Task: estimate the ωB97M-V//r2SCAN+rVV10 result for the reaction BuCHCH2 → C6H12(CH3)* (in which the surface's Si-C bond parts, with what it took from the surface in brackets; BuCHCH2 = 1-hexene) on methylated a-SiO2 slab modeling SiOCH, bearing 2.8 Si-CH3 groups and 1.4 OH groups per nm² (1.45 nm² cell) (remark: r2SCAN+rVV10 missed its lab check on barriers; one patch of a glass that a learned potential made; the slab may have a lower form).
Answer: activation barrier from the adsorbed state 3.87 eV and transition-state energy referenced to the reactants at infinite separation 3.17 eV

Task: estimate the RPBE//r2SCAN+rVV10 result for the reaction AsH3(g) → AsH2* + H* (dissociative adsorption) at the two atoms of one dimer (bare Si and bare Si) on clean strained-Si (001) surface (2×1, −1.5% in-plane strain) (2.29 nm² cell) (remark: r2SCAN+rVV10 missed its lab check on barriers).
Answer: activation energy from the adsorbed state 0.55 eV, apparent barrier referenced to separated reactants 0.14 eV and reverse barrier 1.95 eV